formula; case; theory; remark; result
non-symmetric 45° GB on (2̄ 0 1)_1/(9̄ 1 2)_2 in the θ phase of CuAl₂; -; DFT-r2SCAN; -; excess volume divided by interface area, δV 0.02 Å
AlH₂F(ads) on RuAl(110) with Al/Ru termination; -; optB88-vdW//rev-vdW-DF2; the same calculation in rev-vdW-DF2 missed its lab check; "energy of adsorption (negative = exothermic) -3.59 eV; formation energy with Al(s), HF(g) and H₂(g) as reference states -4.27 eV"
M-phase (P21/c) ZrO₂ (1̄11) film with 6 layers of metal ions and vacuum on both sides; 2 H₂O on each face, 2 La_Zr + 1 V_O per 44 Å² cell, dopants in the surface cation layer; one-shot HSE06 on r²SCAN+rVV10 orbitals and geometries; "not checked against measurements; includes a lasting rearrangement of the host"; E_sol (from h-La₂O₃, releasing m-ZrO₂) -0.267 eV per La
a Si vacancy near the interface of Si4O5N2 on Si(001); 2.1 Å into the Si from interface 1, at a site bonded to 4 Si; DFT-HSE06; "one site in one model; shallow levels aren't counted; a nearby site is lower; a lower state of another sort isn't counted; a broken-symmetry spin state"; "preferred charge state for a Fermi level at the Si valence-band edge 1 e; stable charge state at the Si CBM -1 e"